Ca1 Mg1 O6 Sn2 (Imm2) by DFT-r2SCAN (remark: doubtful: the cell and its end members may not have kept one structure) -> ΔE_mix vs. Imma CaSnO₃ and Imma MgSnO₃ 14.77 meV per atom